First-principles data

## ZrTiN2 (P-3m1), (10-10) surface, 3.6 Å film
HSE06 results
density of states within about 0.2 eV of the Fermi level: 0.310 states/eV per atom

## Ti5O2, (001) film, about 8 Å thick
HSE06 results
calculated band gap: 0.00 eV

## In2 S1 Sb2 Se1 (Pm, No. 6)
rev-vdW-DF2 results
volume: 31.8 Å³ per atom

## Ba2 O6 Ta1 Ti1 (Fm-3m, No. 225), neutral Ba vacancy defect, supercell of 40 atoms
LDA results
density of states within about 0.4 eV of the Fermi level: 0.186 states/eV per atom

## In1 N7 Sc4 Y2 (C2/m, No. 12), neutral Sc vacancy defect (site 1 of 2), supercell of 42 atoms
r2SCAN results
remark: doubtful: the moment doesn't fit the electron count, so bands are partly filled on this k-mesh
calculated widest gap near the Fermi level: 1.200 eV
calculated gap between filled and empty levels: 0.000 eV

## Al1 Cu2 In1 S2 Se2 (P1, No. 1)
HSE06 results
calculated widest gap near the Fermi level: 1.796 eV
calculated gap between filled and empty levels: 1.796 eV

## As1 In6 P1 Sb4 (P1, No. 1), Sn dopant on a Sb site (site 3 of 4), substituted fraction x = 1/8
N12 results
substitution energy: 0.76 eV

## Mo1 Sb1 Ti2 (P4/mmm, No. 123)
r2SCAN results
lattice constant a: 3.444 Å
lattice constant c: 5.823 Å
density: 7.537 g/cm³
mean distance to the nearest neighbour: 2.798 Å
shortest distance between two atoms: 2.757 Å

## Cd1 S3 Zn2 (Cm, No. 8), Al dopant on a Cd site (site 2 of 2), substituted fraction x = 1/6
PBEsol results
substitution energy: 0.17 eV

## Al5 Co1 (10-10) surface (P-3m1, No. 164), 7.3-Å-thick slab
HSE06 results
net moment: 0.27 μB per atom

## Rh5 Ru4 (I4/mmm, No. 139), Ni dopant on a Rh site (next to 8 Rh and 4 Ru), substituted fraction x = 1/15
r2SCAN results
substitution energy: 0.36 eV

## Al3 Fe4, film, in (001) orientation,, approximately 10 Å thick, {100} in cubic notation, with indium replacing the outermost aluminum
PBEsol results
density of states within about 0.2 eV of the Fermi level: 0.737 states/eV per atom
spin polarisation near the Fermi level: -29.02 %
largest spin moment on one atom: 2.312 μB

## In (I4/mmm, No. 139)
WC results
density of states within about 0.4 eV of the Fermi level: 0.464 states/eV per atom

## SrMg2N2 (P4mm), neutral N interstitial, 30-atom cell, from the pure elements
PBEsol results
defect formation energy: 0.56 eV

## At2 Pb1 (R-3m, No. 166), 2D slab, 3-layer slab
LDA results
ionization potential: 6.05 eV

## RuNi4Al5 (C2/m)
PBEsol results
volume: 12.1 Å³ per atom

## As1 P1, Ge dopant on an As site in a sheet, substituted fraction x = 1/24
HSE06 results
work function: 5.33 eV

## CsRbH2Cl4 (I422), (100) surface, 7.2 Å film
HSE06 results
distance between the film's outermost nuclei: 5.993 Å
shortest distance between two atoms: 1.365 Å

## Ir1 Rh2 (I41/amd, No. 141)
PBEsol results
energy of formation: -0.01 eV per atom

## AuSn2 (C2/c), (001) surface, 6.4 Å film
HISS results
calculated band gap: 0.00 eV
measured: bulk AuSn2 (Pbca): band gap = 0 eV (a metal, no gap)

## LaRuIrGa2 (I-4m2)
MACE-MPA-0 (machine-learned potential) results
lowest optical phonon at the zone centre (negative if imaginary): 68.44 cm⁻¹

## LaBiIn2O6 (Pmn21)
r2SCAN results
mean electron mass: 0.97 electron masses

## Cu1 Mg1 Rh1 Sn1 (110) surface (F-43m, No. 216), 8.9-Å-thick slab
vdW-DF-cx results
density of states within about 0.2 eV of the Fermi level: 0.419 states/eV per atom

## Ag1 Al1 In4 Te8 (P-42m, No. 111)
HSE06 results
calculated widest gap near the Fermi level: 1.168 eV
calculated gap between filled and empty levels: 1.168 eV

## Mo1 Te2, Al dopant on a Mo site in a sheet, substituted fraction x = 1/12
HSE06 results
remark: doubtful
ionization potential: 5.28 eV

## Ni7 Ti5 (10-10) surface (P-3m1, No. 164), 12.4-Å-thick slab
HISS results
work function: 3.95 eV

## Cu1 Ni5 (110) surface (P4/mmm, No. 123), 3.5-Å-thick slab
HSE12s results
remark: doubtful: it includes the strain energy of another functional's geometry
surface energy: 0.81 J/m²

## Mo4 Ta5 (110) surface (I4/mmm, No. 139), 13.6-Å-thick slab
HSE06 results
calculated band gap: 0.00 eV

## Rh2 W1 (001) surface (I41/amd, No. 141), 17.2-Å-thick slab
HSE06 results
calculated band gap: 0.00 eV

## TiNb (P4/mmm), (110) surface, 12.1 Å film
PET-OMAD-S (machine-learned potential) results
surface energy: 1.83 J/m²

## Ni1 Pd2 Te2 (010) surface (Ibam, No. 72), 22.5-Å-thick slab
r2SCAN results
mean distance to the nearest neighbour: 2.580 Å
distance between the film's outermost nuclei: 20.59 Å
shortest distance between two atoms: 2.518 Å

## As1 Hf1 Rh1 (P-62m, No. 189)
PBEsol results
lowest optical phonon at the zone centre (negative if imaginary): 57.63 cm⁻¹